Calculated properties

Formula & Symmetry & Case & Theory & Remark & Result \\
\hline
monoclinic ZrO2 & P21/c & Al on Zr's site next to C on O's site, charge +2, spin 1/2, on the O site with 3 Zr at a mean 2.09 Å, about C1 symmetry, nucleus: O with 1 C at 1.34 Å and 2 Zr at 2.10 to 2.36 Å, 1.34 Å from the atom with the most spin & r²SCAN on HSE06 geometries & - & oxygen-17 quadrupole coupling constant (QCC) -6.85 MHz; net spin within the atom's Voronoi cell 0.105 electrons \\
bare Re(0001) surface & - & etch step CCl4(g) → CCl3 (on 2 Re) + Cl (on 3 Re), where the CCl3 is held only through its Cl, with no bond from its C to the surface (CCl4 breaking its C-Cl bond), 1.05 nm² supercell & RPBE//r²SCAN+rVV10 & not checked against measurements & energy change for the same dissociation on going from isolated reactants to the most stable product identified (whose bonding need not match the equation) -1.85 eV \\
HF2⁻-induced cleavage of the Si-C bond of Si(OH)3-CF3 in water (cluster model of an as-deposited or plasma-treated low-k film) & - & 1 M etchant, 3 more waters treated explicitly, associative channel & ωB97M-V/C-PCM//B3LYP-D4 & this method missed its lab check & Gibbs free energy of the reactant complex relative to the separated reactants at 25 °C 0.8 kJ mol⁻¹; ΔG‡(TS1) vs. separated reactants (Si–F formation + H transfer, 25 °C) 12.4 kJ mol⁻¹; free energy ΔG of the reaction intermediate referenced to infinitely separated reactants (adduct, 25 °C) -8.9 kJ mol⁻¹; ΔG‡(TS2) with respect to the separated reactants for Si–C scission with H transfer at 25 °C 51.9 kJ mol⁻¹; G_rel of the product complex (25 °C, reference: infinitely separated reactants) -110.2 kJ mol⁻¹ \\
gaseous LaH(tBu)2 & - & name: bis(tert-butyl)hydridolanthanum & ωB97M-V without VV10//ωB97X-D3(BJ) & - & permanent dipole moment 3.14 D \\
gas-phase dissociative ionization e⁻ + InMe(NMe2) → InMe + NMe2⁺ (rearranged) + 2 e⁻ & - & - & PBE0-D3(BJ)//ωB97X-D3(BJ) & not checked against measurements & E_th (thermochemical, 0 K) 6.91 eV \\
carbon & Fd-3m, cubic & Zn_C center, charge -1, spin 1/2, about C3v symmetry, nucleus: C with 4 C at 1.53 to 1.54 Å, 3.73 Å from the atom with the most spin, mean of 3 alike & r²SCAN on HSE06 geometries & - & net spin within the atom's Voronoi cell 0.007 electrons \\
CaAg2 & Imma & (111) top surface, current along [1-10], single crystal with fully diffuse surfaces & r²SCAN + a Boltzmann size-effect model & not checked against measurements; its bulk resistivity comes from a calculation that missed its lab check & resistivity at 295 K for a film thickness of 5 nm 27.8 uOhm cm; resistivity at 295 K for a film thickness of 10 nm 18.8 uOhm cm; resistivity at 295 K for a film thickness of 20 nm 13.8 uOhm cm \\
hydroxylated α-Al2O3(0001) slab carrying 15.3 bridging OH groups per square nanometer of surface & - & C atom (in C4H12N2Sb; bonded to 3 H and N; one of 4 alike) of the adsorbed product of the step O-H* + Sb(NMe2)3 → O-Sb(NMe2)2* + HNMe2, surface coverage 0.73 nm⁻² & r²SCAN on r²SCAN+rVV10 geometries & the product may have lower forms; less sure, as electrons probably drifted into a level that the hole pulls down & final-state Bader charge of C, including the core-hole charge -0.74 e; Bader electrons gained by the adsorbate upon core-hole creation (overestimates the charge transfer) 0.12 \\
zinc blende gallium monophosphide & F-43m, cubic & Pt_Ga center, charge -2, spin 1/2, about Cs symmetry, nucleus: P with 3 Ga at 2.31 to 2.32 Å and 1 Pt at 2.33 Å, 2.33 Å from the atom with the most spin & HSE06 & - & net spin within the atom's Voronoi cell 0.022 electrons; s contribution to the site's PAW-sphere spin magnetisation -0.001 electrons; net p-electron spin within the atom's projector augmented-wave sphere 0.003 electrons; d-projected spin magnetization within the atom's PAW sphere 0.004 electrons \\
zinc blende gallium monoarsenide & - & (Ga_As–O_As) defect complex, charge 0, spin 1/2, about C1 symmetry, nucleus: As with 4 Ga at 2.45 to 2.50 Å, 4.04 Å from the atom with the most spin & DD-PBE0 on HSE06 geometries & - & ⁷⁵As NQCC 17.6 MHz; net spin within the atom's Voronoi cell 0.060 electrons \\
clean bixbyite Y2O3(111) & - & reaction Y* + 2 Zn(CH3)2(g) → [2 Zn in Y's place, with 1 CH3 adsorbed]* + Y(CH3)3(g) at a top Y atom (originally bonded to 5 O), 1.94 nm² supercell & rev-vdW-DF2//r²SCAN+rVV10 & not checked against measurements & energy of reaction for the conversion 5.03 eV \\
α-gallium mononitride & - & (Fe_Ga–V_N) defect complex, lowest formation energy configuration for each q & HSE06 & not checked against measurements & relaxation volume in charge state -1 with the Fermi level at the valence band maximum -4.6 Å³; trace of the relaxation volume tensor for q = -1, E_F at the CBM -10.7 Å³; sensitivity of the defect formation energy to biaxial tensile strain in the (001) plane, charge state -1, electron chemical potential at the VBM -5 meV/%; dE^f/dε under [100] uniaxial tension, charge state -1, E_F = E_V -2 meV/% \\
disilicon dinitride oxide & Cmc2_1, orthorhombic & Sc_Si center, total magnetization (μB): 1 for q = 0, 0 for q = -1 & HISS & such values missed their lab check & PL FWHM (0 K, electron capture, initial charge 0) 0.66 eV \\
SiO2(101) (α-cristobalite, 4.9 single silanols/nm²) & - & band of the Ga-O stretch of O bonded to Ga and Hf (mixed with the bend of OH bonded to Hf; the lower in wavenumber of 2 such; 2 modes per cell) at the reacting site after the step Hf-O-H* + GaMe3 → Hf-O-GaMe2* + CH4 (earlier: HfCl4 binds at O-H and loses Cl as HCl, then H2O replaces the grafted group's Cl with OH, releasing HCl (three times)), 1.6 nm² surface cell & PBEsol & not checked against measurements; the product may have lower forms; less sure, as it couples to atoms that were held; rough, from few k-points & in-plane IR intensity per cell (x + y) 350 km/mol \\
water-induced Si–O bond scission in aqueous Si(OSiH3)F2-OSiH3 (a molecular model of SiO2) & - & +6 explicit H2O, pure H2O, associative & ωB97M-V/C-PCM//B3LYP-D4 & this method missed its lab check & ΔG‡ at 25 °C (maximum rise in G from the reactants or any prior minimum) 48.3 kJ mol⁻¹; log10 of the Eyring rate constant per bond (s⁻¹) in pure water at 25 °C 4.3 \\
a shorted capacitor of wurtzite ZnO (0001) between CoAl(110) electrodes & - & 8 cation planes thick, CsCl-type CoAl strained to fit the film, single domain, planes counted from the interface that the polarization points away from & r²SCAN+rVV10 & not checked against measurements; an interface reacted & mean cation Bader charge q_Bader in cation plane 1 1.01 e; mean cation Bader charge q_Bader in cation plane 2 1.26 e; mean cation Bader charge q_Bader in cation plane 3 1.26 e; mean cation Bader charge q_Bader in cation plane 4 1.26 e; mean cation Bader charge q_Bader in cation plane 5 1.26 e; mean cation Bader charge q_Bader in cation plane 6 1.26 e \\
interstitial hydrogen near the interfaces of SiO2 with the two polar faces of GaN & - & depth 4.8 Å in GaN from interface 2 (N-polar (000-1) GaN/SiO2), q = +1: bonded to 1 N, q = -1: bonded to 3 Ga & HSE06 & one site in one model; this method missed its lab check & E_t − E_v (+1/-1), a-SiO2 3.91 eV \\
β-gallium sesquioxide & C2/m, monoclinic & (Be_Ga–Ca_Ga) defect complex, charge -1, spin 1/2, on the Ga site with 4 O at a mean 1.84 Å and the Ga site with 6 O at a mean 2.00 Å, about C1 symmetry, nucleus: Be with 4 O at 1.63 to 1.73 Å, part of the defect, 1.73 Å from the atom with the most spin & DD-PBE0 on HSE06 geometries & - & ⁹Be Fermi contact parameter 3.68 MHz; ⁹Be anisotropic hyperfine parameter b (A∥ = a + 2b) -1.40 MHz; beryllium-9 nuclear quadrupole coupling constant (NQCC) 0.71 MHz; net spin within the atom's Voronoi cell -0.007 electrons \\
amorphous Ga-Zn-O with Ga:Zn = 1:2 & - & O atom (bonded to 1 Ga and 3 Zn; 3.34 Å from the defect) at an O vacancy holding two H (charge 0; as two H on metals; the missing O was bonded to 4 Zn; nearest metals Zn at 1.6 Å, Zn at 1.8 Å, Zn at 2.3 Å, Zn at 2.6 Å and Zn at 3.4 Å) & r2SCAN & not checked against measurements; a learned potential made the glass; with the core hole its sign may differ & initial-state chemical shift of the O 1s binding energy from its mean in the defect-free film 0.04 eV; initial-state O 1s core-level binding energy shift relative to the same atom in the defect-free structure -0.06 eV \\
zirconium disilicide & Cmcm, orthorhombic & vacancy-mediated Mg diffusion, substitutional on the Si site, bound to V_Si, lattice parameters c < a < b & PBEsol on r²SCAN geometries & not checked against measurements; activation energies built on it missed their lab check & migration energy along [001] 1.06 eV; upper bound on the migration barrier within the (010) plane 1.07 eV; upper bound on the barrier to 3D long-range migration, E_m 2.06 eV; highest saddle-point energy for solute jumps, relative to the most stable solute–vacancy pair 0.35 eV \\
oxidation of the Ge-Ge bond in the GeH(GeH3)(OH)-GeH3 cluster (a model for germanium) by H2O2 in the presence of F⁻ in aqueous medium & - & one-step oxidation by 1 molar preassociated etchant with 3 added explicit waters & ωB97M-V/C-PCM//B3LYP-D4 & this method missed its lab check & Gibbs free energy of the reactant complex relative to the separated reactants at 25 °C 22.9 kJ mol⁻¹; activation Gibbs energy ΔG‡ with respect to separated reactants, 2 Ge–O bonds forming as Ge–Ge and O–O bonds break, with 3 H transfers, 25 °C 141.0 kJ mol⁻¹; G_rel of the product complex (25 °C, reference: infinitely separated reactants) -349.5 kJ mol⁻¹ \\
Co_1 on Zr(0001) & - & - & transition-state theory on RPBE with PBEsol's prefactor & the same calculation in r2SCAN+rVV10 missed its lab check on barriers; the adatom is metastable, as it's lower once it enters or rearranges the surface; the program warned about an electronic state; functionals disagree on its spin; the slab's magnetism may be an artefact & rate constant k_hop(25 °C) per path, easiest direction 2e+07 s⁻¹; rate constant k_hop(100 °C) per path, easiest direction 2.3e+08 s⁻¹; rate constant k_hop(250 °C) per path, easiest direction 3.6e+09 s⁻¹; rate constant k_hop(400 °C) per path, easiest direction 1.7e+10 s⁻¹ \\
SiF2(CH3)2 + HF → SiF3CH3 + CH4 (gas-phase protonolysis) & - & - & ωB97X-D3(BJ) & - & length of the newly formed Si–F bond in the first product 1.58 Å; Mayer bond order of the new Si-F bond in the first product 1.15; q_Hirshfeld(Si) in product 1 0.59 e; new H–C bond length in the second product 1.10 Å; Mayer bond order (MBO) of the newly formed H–C bond in the second product 1.00 \\
m-hafnium(IV) oxide & - & (Y_Hf–Zr_Hf) defect complex, charge +1, spin 1, about C1 symmetry, nucleus: Hf with 7 O at 2.06 to 2.18 Å, 2.17 Å from the atom with the most spin & PBEsol on HSE06 geometries & the isotropic part lacks core polarization & A_iso(¹⁷⁷Hf) -6.83 MHz; axial part (A∥ − A_iso)/2 of the ¹⁷⁷Hf hyperfine tensor -0.15 MHz \\